Computed values

At the PBEsol level, Hf2Zr4S3 [P-1] shows a longitudinal speed of sound in a polycrystal of 5.112 km/s, a transverse speed of sound in a polycrystal of 2.594 km/s and an elastic Debye temperature of 322.2 K.